Formula & Symmetry & System & Method & Remark & Result \\
\hline
α-Ti & - & - & DFT-r2SCAN & - & density of states N(E) averaged over approximately E$_{F}$ ± 0.2 eV 0.900 states/eV per atom; Fermi-surface average of v$_{F}$ 3.164 10⁵ m/s \\
SnC & P3m1 & - & DFT-r2SCAN & - & density of states N(E) averaged over approximately E$_{F}$ ± 0.2 eV 0.063 states/eV per atom \\
intermetallic NiAg & - & (110) slab, roughly 8 Å in thickness, outermost Ag sites occupied by Cu & DFT-PBEsol & - & density of states N(E) averaged over approximately E$_{F}$ ± 0.2 eV 1.475 states/eV per atom; spin polarisation in the vicinity of the Fermi level -72.28 %; largest on-site spin moment 0.443 μB \\
trigonal intermetallic CoNiCu & #156 & - & DFT-PBE & - & density of states N(E) averaged over approximately E$_{F}$ ± 0.2 eV 1.037 states/eV per atom; Fermi-surface average of v$_{F}$ 3.099 10⁵ m/s; spin polarisation in the vicinity of the Fermi level -67.86 %; largest on-site spin moment 1.631 μB \\
W3Ag & Cmmm & (010) surface, 6.6 Å film & DFT-PBE & - & density of states N(E) averaged over approximately E$_{F}$ ± 0.2 eV 0.875 states/eV per atom \\
CrMoCN & P3m1 & (11-20) surface, 5.6 Å film & DFT-r2SCAN & doubtful & density of states N(E) averaged over approximately E$_{F}$ ± 0.2 eV 0.656 states/eV per atom \\
InAlNSb & P3m1 & (11-20) surface, 5.8 Å film & DFT-PBE & doubtful & density of states N(E) averaged over approximately E$_{F}$ ± 0.2 eV 0.090 states/eV per atom \\
monoclinic intermetallic Ni$_{3}$Al$_{4}$ & #12 & (001) surface plane, d$_{slab}$ = 9.1 Å & DFT-PBEsol & doubtful & density of states N(E) averaged over approximately E$_{F}$ ± 0.2 eV 0.558 states/eV per atom \\